First-principles data

compound	symmetry	system	theory	remark	result	lab value
rock-salt ZnO	Fm$\bar{3}$m	+1% biaxial strain in the (111) plane	TPSS	-	theoretical energy band gap 0.83 eV	unstrained ZnO (phase not stated): band gap 3.37 eV (intrinsic ZnO)
ReSSe	R3m	-	PBE+D3(BJ)	without LO-TO splitting	highest optical phonon frequency at Γ 365 cm⁻¹	-